Within DFT (r2SCAN), In2SnBi2 (space group C2/m) (biaxial ε_∥ = -1%, (100) plane) is found to have a lattice parameter along the a axis of 9.193 angstrom, a b-axis lattice constant of 5.877 angstrom, a lattice constant c of 11.44 angstrom, a density of 8.649 g cm⁻³, a nearest-neighbor distance averaged over all atoms of 3.163 angstrom and a shortest center-to-vertex distance in the Sn coordination polyhedron of 3.086 angstrom.

Al2TaC3 (space group P-3m1) was studied in DFT (PBEsol), where its electronic density of states near the Fermi level (within about 0.2 eV) equals 0.304 states/eV per atom.

Within hybrid DFT (HSE06), cubic Laves phase HfCr2 is found to have a calculated energy band gap of 0.00 eV.

Cs3PS3 (space group R3m) was studied in DFT (PBEsol) (remark: without LO-TO splitting), where its top zone-centre optical mode equals 440 cm⁻¹.

W6PbGe2P3 (space group Cmm2) was studied in OFR2, where its average volume per atom equals 15.7 A^3/atom.

Within r2SCAN+SOC, W2Ti2S7Se (space group P3m1) (+3% biaxial strain in (0001), no Poisson relaxation) is found to have an electronic density of states near the Fermi level (within about 0.4 eV) of 0.304 states/eV per atom.

ScRuGa (space group Cmcm) was studied in optB88-vdW, where its electronic density of states near the Fermi level (within about 0.2 eV) equals 0.365 states/eV per atom.

Ir4Cu3 (space group R3) (external pressure of 20 GPa) was studied in hybrid DFT (HSE06), where its lowest zone-center optical phonon frequency (negative if imaginary) equals 116.3 cm⁻¹.